Al<sub>4</sub>ZnSr<sub>2</sub>Si<sub>3</sub> [P-4m2] | r²SCAN | colour CIELAB (L*): 79 | colour CIELAB (a*): 0.00 | colour CIELAB (b*): -2 | colour CIELAB (C*): 2
ZnAg<sub>7</sub> [Fm-3m] | r²SCAN | colour CIELAB (L*): 96 | colour CIELAB (a*): -5 | colour CIELAB (b*): 14 | colour CIELAB (C*): 15
CuNb [Cmcm] | r²SCAN | colour CIELAB (L*): 81 | colour CIELAB (a*): 3 | colour CIELAB (b*): 2 | colour CIELAB (C*): 3
Te<sub>3</sub>Se [Im-3m] | r²SCAN+rVV10 | colour CIELAB (L*): 99 | colour CIELAB (a*): 0.00 | colour CIELAB (b*): 0.00 | colour CIELAB (C*): 0.00
Au4InGeSb2 [Fmmm] | r²SCAN | colour CIELAB (L*): 92 | colour CIELAB (a*): -2 | colour CIELAB (b*): -1 | colour CIELAB (C*): 2
AmN [Fm-3m] | r²SCAN | colour CIELAB (L*): 53 | colour CIELAB (a*): 1 | colour CIELAB (b*): -11 | colour CIELAB (C*): 11
Ga<sub>7</sub>AuSr<sub>2</sub> [P-4m2] | r²SCAN | colour CIELAB (L*): 81 | colour CIELAB (a*): 0.00 | colour CIELAB (b*): 1 | colour CIELAB (C*): 1
Zn<sub>4</sub>Ag<sub>3</sub>Pt<sub>2</sub> [C2/m] | r²SCAN | colour CIELAB (L*): 90 | colour CIELAB (a*): -4 | colour CIELAB (b*): 22 | colour CIELAB (C*): 23